Relaxed structures from a DFT study of these cases:
- tetrakis(ethylmethylamido)hafnium adsorbed on amorphous HfO2 with 6.7 F per nm²
- the reaction F* + Hf(NEtMe)4 → NEtMe* + HfF(NEtMe)3 (Hf(NEtMe)4 = tetrakis(ethylmethylamido)hafnium) on amorphous HfO2 with 6.7 F per nm²

They can include metastable forms and reference structures, such as a clean host or a free molecule. Learned potentials proposed many of the starting structures, and made any amorphous part.

A slab (C12F8H38Hf29N4O55), relaxed in r2SCAN+rVV10 with the first 49 atoms held:
146
Lattice="11.0452 0 0 -0.3012 10.8186 0 0 0 35" pbc="T T F"
H 3.936 6.808 6
O 4.146 7.474 6.655
H 0.503 1.544 7.021
H 2.618 3.776 7.006
O 1.034 0.885 7.479
O 1.971 3.436 7.627
H 6.892 8.544 7.691
O 1.544 9.102 7.87
O 9.528 8.735 8.066
Hf 3.057 7.979 8.209
H 4.377 10.627 8.22
O 2.018 6.307 8.3
O 4.565 9.685 8.312
O 6.901 8.256 8.61
Hf -0.088 9.996 8.558
O 10.165 4.413 8.75
Hf 2.333 1.742 8.914
O 4.261 1.958 8.916
Hf 1.026 4.792 8.981
H 6.879 6.044 8.958
O 9.872 0.572 9.287
O 6.962 5.309 9.578
O 7.57 2.533 9.751
Hf 8.725 8.243 9.782
O 1.72 0.124 9.932
Hf 5.617 9.168 10.042
O 1.548 3.061 10.13
Hf 8.717 4.309 10.109
O 3.958 7.954 10.117
Hf 5.618 2.347 10.356
O 9.403 6.454 10.39
O 10.53 9.066 10.431
O 5.564 0.263 10.567
Hf 8.797 1.012 10.78
O 7.66 9.826 10.836
O 0.983 5.385 10.872
O 5.046 4.194 10.951
O 6.887 7.56 10.973
O 9.74 2.813 11.216
Hf 6.206 5.764 11.69
O 1.466 8.172 11.661
Hf 0.732 10.249 11.7
Hf -0.152 6.857 11.828
Hf 0.517 3.438 11.92
O 7.726 4.499 11.956
O 4.279 2.08 12.061
O 6.846 1.814 12.203
Hf 3.387 7.977 12.179
O 5.192 9.052 12.168
O 9.922 0.183 12.272
O 0.968 1.486 12.336
O 4.191 6.146 12.354
Hf 5.159 0.318 12.64
O 10.304 5.055 12.592
O 2.777 10.184 12.562
Hf 7.396 8.712 12.74
Hf 4.044 3.973 12.805
O 9.409 8.114 12.812
O 2.067 4.075 13.185
O 6.873 6.84 13.367
O 6.695 10.46 13.524
Hf 7.39 3.177 13.607
O 5.782 4.406 13.666
O 0.397 9.907 13.709
Hf 10.723 1.063 13.987
O 0.409 6.863 13.999
O -0.055 3.14 14.186
O 8.789 1.777 14.344
O 2.906 8.101 14.28
O 4.437 0.148 14.535
O 3.831 2.806 14.582
Hf 10.323 5.132 14.57
O 8.347 4.722 14.697
Hf 2.226 10.048 14.713
Hf 10.127 8.619 14.765
O 7.867 8.659 14.915
O 1.512 1.201 15.016
O 6.414 1.928 15.03
Hf 1.903 3.259 15.107
Hf 7.786 0.226 15.191
Hf 7.511 6.566 15.203
O 3.317 5.35 15.448
O 9.505 10.523 15.362
O 9.492 6.804 15.618
Hf 1.814 6.852 15.645
O 0.857 4.943 15.813
F 5.555 7.044 15.769
Hf 4.623 1.598 15.908
O 0.922 8.738 15.852
F 3.345 0 16.617
F 6.441 0.126 16.745
F 6.848 5.346 16.768
Hf 4.712 5.426 16.81
F 2.846 2.579 16.856
F 5.199 3.437 16.992
F 3.417 7.358 17.062
H 9.66 8.227 17.463
H 10.358 5.591 17.86
N 1.054 6.824 18.004
H 5.507 8.397 17.961
H 0.945 8.918 18.126
F 3.234 4.965 18.153
H 0.805 4.741 18.267
H 6.973 7.446 18.275
H 3.002 9.476 18.286
C 0.248 5.662 18.427
C 10.003 8.245 18.496
C 5.965 7.687 18.65
C 0.468 8.057 18.592
N 5.147 6.474 18.76
H 9.736 9.21 18.931
H 9.455 7.468 19.031
H 6.831 5.278 19.194
Hf 2.956 6.864 19.211
H 4.22 10.306 19.229
C 3.261 9.769 19.304
H 5.274 4.517 19.512
H -0.005 5.722 19.492
C 5.826 5.46 19.6
H 6.09 8.188 19.613
H 2.492 10.486 19.622
H 0.704 8.098 19.678
H 2.866 3.801 19.95
N 3.373 8.614 20.177
C 2.429 4.232 20.847
N 2.457 5.685 20.796
H 1.409 3.838 20.932
C 5.944 5.808 21.079
H 6.504 6.731 21.237
H 5.008 9.382 21.24
C 4.016 8.939 21.435
H 4.956 5.915 21.529
H 6.472 5.007 21.601
H 2.993 3.868 21.719
H -0.102 6.386 21.69
H 3.413 0.062 21.827
H 2.162 7.341 22.029
H 4.196 8.016 21.991
C 2.027 6.26 22.071
C 3.223 9.909 22.31
C 0.574 5.98 22.446
H 2.223 9.521 22.517
H 0.368 4.915 22.551
H 2.682 5.887 22.877
H 3.735 10.067 23.261
H 0.339 6.458 23.399

A slab (C12F8H38Hf29N4O55), relaxed in r2SCAN+rVV10 with the first 49 atoms held:
146
Lattice="11.0452 0 0 -0.3012 10.8186 0 0 0 35" pbc="T T F"
H 3.936 6.808 6
O 4.146 7.474 6.655
H 0.503 1.544 7.021
H 2.618 3.776 7.006
O 1.034 0.885 7.479
O 1.971 3.436 7.627
H 6.892 8.544 7.691
O 1.544 9.102 7.87
O 9.528 8.735 8.066
Hf 3.057 7.979 8.209
H 4.377 10.627 8.22
O 2.018 6.307 8.3
O 4.565 9.685 8.312
O 6.901 8.256 8.61
Hf -0.088 9.996 8.558
O 10.165 4.413 8.75
Hf 2.333 1.742 8.914
O 4.261 1.958 8.916
Hf 1.026 4.792 8.981
H 6.879 6.044 8.958
O 9.872 0.572 9.287
O 6.962 5.309 9.578
O 7.57 2.533 9.751
Hf 8.725 8.243 9.782
O 1.72 0.124 9.932
Hf 5.617 9.168 10.042
O 1.548 3.061 10.13
Hf 8.717 4.309 10.109
O 3.958 7.954 10.117
Hf 5.618 2.347 10.356
O 9.403 6.454 10.39
O 10.53 9.066 10.431
O 5.564 0.263 10.567
Hf 8.797 1.012 10.78
O 7.66 9.826 10.836
O 0.983 5.385 10.872
O 5.046 4.194 10.951
O 6.887 7.56 10.973
O 9.74 2.813 11.216
Hf 6.206 5.764 11.69
O 1.466 8.172 11.661
Hf 0.732 10.249 11.7
Hf -0.152 6.857 11.828
Hf 0.517 3.438 11.92
O 7.726 4.499 11.956
O 4.279 2.08 12.061
O 6.846 1.814 12.203
Hf 3.387 7.977 12.179
O 5.192 9.052 12.168
O 9.972 0.174 12.24
O 0.993 1.5 12.342
O 4.186 6.149 12.368
O 10.294 5.045 12.605
O 2.792 10.201 12.582
Hf 5.163 0.313 12.668
Hf 7.384 8.724 12.745
Hf 4.03 3.949 12.823
O 9.405 8.117 12.803
O 2.046 4.104 13.181
O 6.855 6.851 13.39
O 6.708 10.464 13.549
Hf 7.376 3.174 13.613
O 5.771 4.38 13.672
O 0.428 9.891 13.715
O 0.394 6.858 13.925
Hf 10.747 1.07 13.964
O -0.048 3.151 14.229
O 2.955 8.105 14.232
O 8.809 1.78 14.261
O 4.449 0.162 14.58
O 3.785 2.765 14.578
Hf 10.292 5.127 14.585
O 8.299 4.762 14.719
Hf 10.133 8.604 14.748
Hf 2.238 10.121 14.724
O 7.904 8.67 14.911
O 1.523 1.197 15.014
Hf 1.911 3.302 15.121
Hf 7.881 0.236 15.225
O 6.461 1.863 15.175
Hf 7.502 6.629 15.238
O 3.285 5.239 15.347
O 9.57 10.513 15.305
Hf 1.872 6.874 15.396
O 9.496 6.814 15.629
F 5.475 7.18 15.72
O 0.834 5.028 15.847
O 0.923 8.615 15.872
Hf 4.622 1.621 16.015
H 9.227 3.066 16.273
F 2.943 10.789 16.594
F 5.167 3.643 16.665
Hf 4.603 5.586 16.72
F 6.23 10.475 16.69
F 2.803 2.678 16.901
H 7.598 3.18 16.887
F 6.747 5.572 16.878
F 3.167 7.149 17.031
H 10.778 1.598 17.051
C 8.623 2.954 17.182
N 8.716 1.529 17.557
H 6.427 8.339 17.59
H 9.218 4.951 17.701
H 10.261 0.095 17.789
C 10.119 1.172 17.82
H 7.968 7.534 17.951
C 9.096 3.986 18.2
H 4.29 10.093 18.217
N 5.217 1.289 18.288
C 7.162 8.159 18.379
Hf 7.262 0.501 18.633
H 10.062 3.732 18.64
F 4.161 5.339 18.564
H 2.533 0.692 18.686
H 10.465 1.546 18.79
N 7.728 9.433 18.781
C 4.593 0.098 18.933
H 5.829 3.216 18.936
H 9.734 8.783 18.948
H 4.096 2.962 19.027
H 8.368 4.136 18.999
C 5.061 2.473 19.168
H 6.222 6.38 19.233
C 3.18 0.298 19.469
C 6.502 7.392 19.526
C 8.947 9.245 19.56
H 2.48 10.155 19.797
H 4.913 10.591 19.8
H 5.596 7.905 19.858
H 9.324 10.199 19.929
H 5.172 2.2 20.22
H 3.164 0.981 20.318
H 8.547 2.796 20.406
H 7.175 7.303 20.379
H 8.79 8.603 20.436
N 7.539 0.967 20.611
C 8.027 2.215 21.165
H 6.696 9.859 21.204
H 7.231 2.85 21.58
C 7.228 0.006 21.666
H 5.149 0.545 22.009
H 8.746 2.025 21.977
H 7.824 10.665 22.285
C 6.072 0.412 22.578
H 6.282 1.346 23.101
H 5.595 10.461 23.331

A slab (C12F8H38Hf29N4O55), relaxed in r2SCAN+rVV10 with the first 49 atoms held:
146
Lattice="11.0452 0 0 -0.3012 10.8186 0 0 0 35" pbc="T T F"
H 3.936 6.808 6
O 4.146 7.474 6.655
H 0.503 1.544 7.021
H 2.618 3.776 7.006
O 1.034 0.885 7.479
O 1.971 3.436 7.627
H 6.892 8.544 7.691
O 1.544 9.102 7.87
O 9.528 8.735 8.066
Hf 3.057 7.979 8.209
H 4.377 10.627 8.22
O 2.018 6.307 8.3
O 4.565 9.685 8.312
O 6.901 8.256 8.61
Hf -0.088 9.996 8.558
O 10.165 4.413 8.75
Hf 2.333 1.742 8.914
O 4.261 1.958 8.916
Hf 1.026 4.792 8.981
H 6.879 6.044 8.958
O 9.872 0.572 9.287
O 6.962 5.309 9.578
O 7.57 2.533 9.751
Hf 8.725 8.243 9.782
O 1.72 0.124 9.932
Hf 5.617 9.168 10.042
O 1.548 3.061 10.13
Hf 8.717 4.309 10.109
O 3.958 7.954 10.117
Hf 5.618 2.347 10.356
O 9.403 6.454 10.39
O 10.53 9.066 10.431
O 5.564 0.263 10.567
Hf 8.797 1.012 10.78
O 7.66 9.826 10.836
O 0.983 5.385 10.872
O 5.046 4.194 10.951
O 6.887 7.56 10.973
O 9.74 2.813 11.216
Hf 6.206 5.764 11.69
O 1.466 8.172 11.661
Hf 0.732 10.249 11.7
Hf -0.152 6.857 11.828
Hf 0.517 3.438 11.92
O 7.726 4.499 11.956
O 4.279 2.08 12.061
O 6.846 1.814 12.203
Hf 3.387 7.977 12.179
O 5.192 9.052 12.168
O 9.931 0.175 12.261
O 0.97 1.453 12.325
O 4.213 6.126 12.295
Hf 5.21 0.31 12.625
O 10.322 5.047 12.576
O 2.777 10.174 12.556
Hf 4.037 4.012 12.789
Hf 7.439 8.634 12.785
O 9.438 8.079 12.853
O 2.11 3.766 13.08
O 6.862 6.8 13.407
O 6.746 10.425 13.524
Hf 7.432 3.17 13.606
O 0.408 9.91 13.731
O 5.719 4.333 13.877
Hf 10.761 1.061 13.957
O 0.414 6.857 14.01
O -0.052 3.144 14.166
O 8.822 1.784 14.275
O 3.02 8.093 14.263
O 4.484 0.062 14.524
O 8.368 4.736 14.632
Hf 10.338 5.129 14.552
O 3.204 5.221 14.666
Hf 2.253 10.019 14.676
O 3.957 2.824 14.88
O 7.92 8.598 14.924
Hf 10.175 8.605 14.91
O 6.488 1.863 14.991
O 1.57 1.233 15.072
Hf 1.89 3.273 15.058
Hf 7.867 0.213 15.159
O 9.542 10.56 15.302
Hf 7.478 6.508 15.366
F 5.42 6.655 15.566
Hf 1.916 6.794 15.592
O 0.892 4.953 15.774
O 9.558 6.674 15.751
O 1.087 8.698 15.773
Hf 4.612 4.684 15.913
Hf 4.83 1.356 15.978
H 9.761 3.736 16.423
F 6.638 4.79 16.368
F 3.406 0.026 16.706
F 6.445 0.149 16.74
F 2.851 3.654 16.885
F 3.511 6.158 16.929
H 9.124 1.545 17.134
F 9.858 8.699 17.059
F 5.166 2.986 17.231
H 7.694 9.191 17.193
H 6.007 8.636 17.288
H 7.752 2.693 17.35
C 9.742 3.554 17.5
N 7.493 7.152 17.635
C 8.747 2.41 17.698
C 7.01 8.536 17.721
H 10.752 3.194 17.772
N 1.032 6.93 17.768
Hf 9.742 6.843 18.027
H 0.999 9.045 17.97
H 1.411 4.885 18.062
H 5.599 6.312 18.062
N 9.448 4.79 18.191
H 2.578 8.329 18.289
C 1.495 8.189 18.412
H 6.982 5.322 18.516
C 6.604 6.339 18.51
H 8.681 2.083 18.736
C 1.332 5.779 18.674
H 6.963 8.895 18.752
H 9.291 9.61 18.998
H 3.453 6.139 19.108
H 0.471 5.596 19.341
H 1.284 8.188 19.483
C 9.178 4.534 19.601
C 2.534 5.863 19.618
H 8.261 3.952 19.754
C 6.434 6.833 19.946
N 9.823 7.764 19.878
H 5.737 7.668 20.022
C 9.536 9.191 19.972
H 10.007 4 20.096
H 2.679 4.875 20.062
H 9.019 5.471 20.143
H 2.372 6.567 20.434
H 7.388 7.145 20.372
H 10.411 9.739 20.355
H 6.031 6.02 20.555
H 8.695 9.406 20.645
H 10.801 6.294 21.014
C 10.376 7.292 21.144
H 0.177 7.942 21.424
H 8.591 6.535 22.14
C 9.399 7.248 22.318
H 8.951 8.223 22.512
H 9.924 6.938 23.224

A slab (C12F8H38Hf29N4O55), relaxed in r2SCAN+rVV10 with the first 49 atoms held:
146
Lattice="11.0452 0 0 -0.3012 10.8186 0 0 0 35" pbc="T T F"
H 3.936 6.808 6
O 4.146 7.474 6.655
H 0.503 1.544 7.021
H 2.618 3.776 7.006
O 1.034 0.885 7.479
O 1.971 3.436 7.627
H 6.892 8.544 7.691
O 1.544 9.102 7.87
O 9.528 8.735 8.066
Hf 3.057 7.979 8.209
H 4.377 10.627 8.22
O 2.018 6.307 8.3
O 4.565 9.685 8.312
O 6.901 8.256 8.61
Hf -0.088 9.996 8.558
O 10.165 4.413 8.75
Hf 2.333 1.742 8.914
O 4.261 1.958 8.916
Hf 1.026 4.792 8.981
H 6.879 6.044 8.958
O 9.872 0.572 9.287
O 6.962 5.309 9.578
O 7.57 2.533 9.751
Hf 8.725 8.243 9.782
O 1.72 0.124 9.932
Hf 5.617 9.168 10.042
O 1.548 3.061 10.13
Hf 8.717 4.309 10.109
O 3.958 7.954 10.117
Hf 5.618 2.347 10.356
O 9.403 6.454 10.39
O 10.53 9.066 10.431
O 5.564 0.263 10.567
Hf 8.797 1.012 10.78
O 7.66 9.826 10.836
O 0.983 5.385 10.872
O 5.046 4.194 10.951
O 6.887 7.56 10.973
O 9.74 2.813 11.216
Hf 6.206 5.764 11.69
O 1.466 8.172 11.661
Hf 0.732 10.249 11.7
Hf -0.152 6.857 11.828
Hf 0.517 3.438 11.92
O 7.726 4.499 11.956
O 4.279 2.08 12.061
O 6.846 1.814 12.203
Hf 3.387 7.977 12.179
O 5.192 9.052 12.168
O 9.938 0.187 12.269
O 0.971 1.495 12.35
O 4.175 6.143 12.355
Hf 5.166 0.324 12.646
O 10.3 5.044 12.608
O 2.763 10.191 12.579
Hf 7.388 8.705 12.748
Hf 4.04 3.966 12.811
O 9.4 8.116 12.827
O 2.056 4.097 13.204
O 6.845 6.84 13.387
O 6.702 10.463 13.518
Hf 7.389 3.179 13.611
O 5.782 4.398 13.64
O 0.399 9.894 13.727
O 0.401 6.856 13.943
Hf 10.725 1.058 13.997
O -0.048 3.138 14.243
O 2.982 8.095 14.241
O 8.793 1.769 14.345
O 4.435 0.138 14.539
O 3.818 2.782 14.573
Hf 10.297 5.131 14.591
O 8.316 4.731 14.727
Hf 2.218 10.097 14.738
Hf 10.12 8.604 14.784
O 7.837 8.663 14.93
O 1.531 1.178 15.02
O 6.409 1.919 15.003
Hf 1.913 3.286 15.135
Hf 7.783 0.222 15.193
Hf 7.453 6.58 15.24
Hf 1.924 6.831 15.405
O 9.506 10.508 15.365
O 3.366 5.284 15.453
O 9.461 6.812 15.616
O 0.865 5.008 15.813
F 5.457 7.037 15.814
Hf 4.632 1.603 15.92
O 0.962 8.627 15.851
F 3.064 10.809 16.628
F 6.426 0.15 16.739
F 6.793 5.39 16.825
F 2.855 2.563 16.853
F 5.23 3.419 16.976
Hf 4.658 5.415 16.952
F 2.922 7.054 17.242
H 4.825 8.567 17.921
H 0.272 3.972 18.023
H 10.086 5.845 18.031
H 6.474 7.957 17.975
H 0.026 8.162 18.039
H 2.33 9.112 18.132
F 3.381 4.72 18.34
C 5.528 8.012 18.548
H 9.417 8.081 18.662
N 4.996 6.654 18.751
C 10.453 7.781 18.855
C 0.658 4.254 19.016
C 10.524 6.271 18.95
N 0.808 5.699 19.13
H 6.976 5.937 19.128
H 1.595 3.72 19.164
C 2.308 9.488 19.152
H 1.383 10.07 19.248
H 3.149 10.19 19.268
H 5.678 4.775 19.472
C 5.955 5.836 19.517
Hf 2.688 6.468 19.556
H 6.139 9.802 19.563
H -0.066 3.877 19.755
H 9.865 5.929 19.769
H 10.781 8.26 19.775
C 5.802 8.796 19.822
N 2.393 8.406 20.116
H 6.583 8.332 20.428
H 4.895 8.881 20.422
H 5.98 6.097 20.575
H 3.262 2.948 20.695
H 0.593 10.199 21.286
H 1.367 4.404 21.442
N 3.052 5.628 21.369
C 2.355 8.92 21.482
H 3.08 9.745 21.578
C 3.092 3.157 21.754
C 2.343 4.478 21.922
H 4.588 6.978 21.876
C 0.985 9.417 21.939
H 0.267 8.595 21.961
H 2.516 2.33 22.176
H 2.673 8.134 22.167
H 4.062 3.176 22.255
C 4.103 6.078 22.262
H 4.885 5.323 22.42
H 1.056 9.833 22.946
H 2.151 4.655 22.992
H 3.692 6.33 23.251

A slab (C12F8H38Hf29N4O55), relaxed in r2SCAN+rVV10 with the first 49 atoms held:
146
Lattice="11.0452 0 0 -0.3012 10.8186 0 0 0 35" pbc="T T F"
H 3.936 6.808 6
O 4.146 7.474 6.655
H 0.503 1.544 7.021
H 2.618 3.776 7.006
O 1.034 0.885 7.479
O 1.971 3.436 7.627
H 6.892 8.544 7.691
O 1.544 9.102 7.87
O 9.528 8.735 8.066
Hf 3.057 7.979 8.209
H 4.377 10.627 8.22
O 2.018 6.307 8.3
O 4.565 9.685 8.312
O 6.901 8.256 8.61
Hf -0.088 9.996 8.558
O 10.165 4.413 8.75
Hf 2.333 1.742 8.914
O 4.261 1.958 8.916
Hf 1.026 4.792 8.981
H 6.879 6.044 8.958
O 9.872 0.572 9.287
O 6.962 5.309 9.578
O 7.57 2.533 9.751
Hf 8.725 8.243 9.782
O 1.72 0.124 9.932
Hf 5.617 9.168 10.042
O 1.548 3.061 10.13
Hf 8.717 4.309 10.109
O 3.958 7.954 10.117
Hf 5.618 2.347 10.356
O 9.403 6.454 10.39
O 10.53 9.066 10.431
O 5.564 0.263 10.567
Hf 8.797 1.012 10.78
O 7.66 9.826 10.836
O 0.983 5.385 10.872
O 5.046 4.194 10.951
O 6.887 7.56 10.973
O 9.74 2.813 11.216
Hf 6.206 5.764 11.69
O 1.466 8.172 11.661
Hf 0.732 10.249 11.7
Hf -0.152 6.857 11.828
Hf 0.517 3.438 11.92
O 7.726 4.499 11.956
O 4.279 2.08 12.061
O 6.846 1.814 12.203
Hf 3.387 7.977 12.179
O 5.192 9.052 12.168
O 9.952 0.183 12.252
O 0.983 1.494 12.351
O 4.178 6.146 12.361
O 10.291 5.043 12.603
O 2.758 10.172 12.578
Hf 5.211 0.323 12.657
Hf 4.033 3.958 12.806
O 9.397 8.118 12.824
Hf 7.374 8.731 12.781
O 2.049 4.113 13.188
O 6.858 6.84 13.386
Hf 7.381 3.193 13.601
O 6.69 10.456 13.627
O 5.771 4.413 13.651
O 0.401 9.88 13.726
O 0.404 6.842 13.933
Hf 10.723 1.051 13.975
O -0.04 3.138 14.216
O 2.974 8.082 14.243
O 8.794 1.797 14.309
O 4.382 0.186 14.509
O 3.79 2.763 14.547
Hf 10.302 5.117 14.589
Hf 2.214 10.102 14.719
O 8.32 4.708 14.756
Hf 10.1 8.589 14.769
O 1.515 1.169 15.027
O 6.413 1.987 15.047
O 7.876 8.597 14.952
Hf 1.906 3.291 15.114
Hf 7.487 6.573 15.233
Hf 7.814 0.36 15.333
O 9.501 10.491 15.299
O 3.293 5.174 15.422
Hf 1.899 6.849 15.398
O 9.491 6.78 15.633
F 5.466 7.088 15.749
Hf 4.605 1.598 15.915
O 0.837 5.001 15.852
O 0.94 8.594 15.868
H 9.723 2.608 16.399
F 6.13 0.108 16.599
F 3.019 10.787 16.63
Hf 4.619 5.515 16.806
H 10.624 1.196 16.94
F 2.82 2.59 16.873
F 5.118 3.526 16.86
F 6.762 5.508 16.904
F 3.159 7.079 17.073
C 9.876 1.929 17.25
H 7.432 2.979 17.278
H 7.102 8.605 17.389
N 8.598 1.199 17.492
H 5.398 8.874 17.692
H 0.734 9.852 17.799
C 7.612 2.18 18.004
H -0.121 7.488 18.058
H 6.662 1.682 18.21
H 0.415 3.046 18.187
C 6.335 8.59 18.179
H 8.53 6.899 18.283
C 10.428 2.764 18.407
H 9.862 3.686 18.549
H 6.256 7.554 18.545
F 4.277 5.376 18.678
C 0.201 10.03 18.737
H 0.272 0.285 18.785
N 10.033 9.216 18.843
H 7.942 2.655 18.933
C 10.374 7.807 18.955
H 3.962 9.887 19.032
Hf 8.461 10.456 19.067
C 9.173 6.912 19.164
H 9.499 5.886 19.343
N 6.705 9.486 19.259
H 10.422 2.219 19.355
H 0.888 9.82 19.569
H 4.98 0.525 19.728
H 0.03 7.686 19.796
C 4.439 10.295 19.924
H 8.575 7.24 20.018
C 5.695 9.517 20.31
H 5.416 8.485 20.569
H 7.115 1.402 20.702
H 3.708 10.266 20.736
N 9.045 0.557 20.836
H 0.014 0.129 21.163
H 6.14 9.954 21.208
C 7.985 1.4 21.365
H 8.318 2.442 21.476
C 10.19 0.469 21.732
H 10.437 1.474 22.106
H 7.632 1.055 22.344
H 9.482 9.327 22.537
C 9.668 10.338 22.905
H 8.816 10.641 23.516
H 10.548 10.314 23.551

A slab (C12F8H38Hf29N4O55), relaxed in r2SCAN+rVV10 with the first 49 atoms held:
146
Lattice="11.0452 0 0 -0.3012 10.8186 0 0 0 35" pbc="T T F"
H 3.936 6.808 6
O 4.146 7.474 6.655
H 0.503 1.544 7.021
H 2.618 3.776 7.006
O 1.034 0.885 7.479
O 1.971 3.436 7.627
H 6.892 8.544 7.691
O 1.544 9.102 7.87
O 9.528 8.735 8.066
Hf 3.057 7.979 8.209
H 4.377 10.627 8.22
O 2.018 6.307 8.3
O 4.565 9.685 8.312
O 6.901 8.256 8.61
Hf -0.088 9.996 8.558
O 10.165 4.413 8.75
Hf 2.333 1.742 8.914
O 4.261 1.958 8.916
Hf 1.026 4.792 8.981
H 6.879 6.044 8.958
O 9.872 0.572 9.287
O 6.962 5.309 9.578
O 7.57 2.533 9.751
Hf 8.725 8.243 9.782
O 1.72 0.124 9.932
Hf 5.617 9.168 10.042
O 1.548 3.061 10.13
Hf 8.717 4.309 10.109
O 3.958 7.954 10.117
Hf 5.618 2.347 10.356
O 9.403 6.454 10.39
O 10.53 9.066 10.431
O 5.564 0.263 10.567
Hf 8.797 1.012 10.78
O 7.66 9.826 10.836
O 0.983 5.385 10.872
O 5.046 4.194 10.951
O 6.887 7.56 10.973
O 9.74 2.813 11.216
Hf 6.206 5.764 11.69
O 1.466 8.172 11.661
Hf 0.732 10.249 11.7
Hf -0.152 6.857 11.828
Hf 0.517 3.438 11.92
O 7.726 4.499 11.956
O 4.279 2.08 12.061
O 6.846 1.814 12.203
Hf 3.387 7.977 12.179
O 5.192 9.052 12.168
O 9.969 0.176 12.24
O 0.991 1.5 12.34
O 4.186 6.148 12.37
O 10.294 5.046 12.604
O 2.792 10.2 12.582
Hf 5.168 0.313 12.669
Hf 7.38 8.726 12.749
Hf 4.03 3.95 12.821
O 9.402 8.114 12.802
O 2.046 4.107 13.181
O 6.848 6.851 13.392
Hf 7.374 3.173 13.617
O 6.707 10.466 13.559
O 5.769 4.381 13.672
O 0.426 9.887 13.711
O 0.394 6.857 13.926
Hf 10.743 1.07 13.961
O -0.048 3.152 14.228
O 2.956 8.101 14.234
O 8.81 1.791 14.28
O 4.449 0.157 14.582
O 3.784 2.767 14.577
Hf 10.29 5.125 14.586
O 8.298 4.756 14.722
Hf 10.129 8.597 14.743
Hf 2.232 10.118 14.72
O 7.901 8.66 14.914
O 1.522 1.196 15.005
Hf 1.907 3.302 15.117
Hf 7.88 0.245 15.241
O 6.455 1.868 15.175
Hf 7.5 6.626 15.238
O 9.561 10.502 15.283
O 3.285 5.241 15.355
Hf 1.871 6.873 15.396
O 9.495 6.809 15.63
F 5.479 7.191 15.74
O 0.832 5.026 15.848
O 0.923 8.616 15.87
Hf 4.615 1.619 16.006
H 9.059 3.198 16.396
F 2.924 10.792 16.589
F 5.157 3.644 16.675
Hf 4.605 5.592 16.727
F 6.248 10.49 16.717
H 10.73 1.603 16.831
F 2.794 2.669 16.897
F 6.75 5.578 16.887
F 3.16 7.146 17.04
H 7.47 3.11 17.092
C 8.524 2.925 17.314
N 8.727 1.473 17.516
H 10.336 0.106 17.663
C 10.155 1.178 17.664
H 6.373 8.403 17.724
H 7.964 7.643 17.931
H 8.824 4.878 18.143
H 4.314 10.06 18.113
N 5.19 1.265 18.282
C 8.97 3.841 18.449
C 7.172 8.22 18.449
H 10.581 1.606 18.578
F 4.195 5.356 18.581
Hf 7.254 0.561 18.68
H 10.027 3.72 18.692
H 2.547 0.58 18.755
C 4.621 0.02 18.874
N 7.722 9.498 18.857
H 3.918 2.84 18.981
H 5.631 3.226 18.958
C 4.914 2.432 19.157
H 6.235 6.426 19.259
H 9.604 8.639 19.263
H 8.38 3.673 19.352
C 3.229 0.139 19.48
C 6.639 7.377 19.607
C 8.882 9.331 19.721
H 2.563 9.961 19.734
H 4.986 10.454 19.69
H 9.401 10.278 19.873
H 5.84 7.911 20.129
H 9.633 1.658 20.23
H 4.993 2.171 20.213
H 7.425 7.148 20.328
H 3.226 0.746 20.385
N 7.601 1.225 20.598
H 8.627 8.943 20.715
C 8.914 1.656 21.048
H 5.764 0.621 21.402
H 8.907 2.675 21.455
C 6.718 1.033 21.744
H 9.304 0.989 21.832
H 6.088 3.106 21.916
H 7.15 0.27 22.413
C 6.444 2.297 22.557
H 7.339 2.646 23.072
H 5.685 2.098 23.316
